Simulation summary

[TPSS] As3AlB2N6 (Cm, monoclinic), in the unit cell of Ga3AlB2N6: calculated Eg (direct) = 1.673 eV
[hybrid DFT (HSE06)] ZrSnSSe3, two-dimensional crystal (remark: doubtful: the step to a band edge, which was taken from another method's bands, may not hold here): calculated Eg (direct) = 0.799 eV
[HSE03] K2SrH2Br2 (P4/mmm, tetragonal): calculated Eg (direct) = 3.804 eV
[DFT (PBEsol)] zinc sulfide (P3m1, trigonal), -3% (0001) biaxial strain: calculated Eg (direct) = 2.096 eV [experiment: unstrained ZnS (cubic, F-43m): band gap 3.68 eV (298 K)]
[GFN1-xTB (tight binding)] GeSi5N8 (Pm), +1% biaxial strain in the (010) plane: calculated Eg (direct) = 3.824 eV
[hybrid DFT (HSE06)] PbSi5C6 (P3m1, trigonal): calculated Eg (direct) = 1.746 eV
[DFT (LDA)] ordered Hg0.5Mg0.5S (P3m1, trigonal): calculated Eg (direct) = 0.630 eV
[DFT (PBE)] AlInGa2O6 (P-3m1), +0.5% biaxial strain in the (0001) plane: calculated Eg (direct) = 2.241 eV